According to rMS-RPBEl, Mg2Zr5ScRu4 (I4/mmm) (remark: doubtful: it includes the strain energy of another functional's geometry) has an energy of mixing from MgSc3Ru2 and MgZr3Ru2 in the P4/mmm structure of 0.620 meV/atom.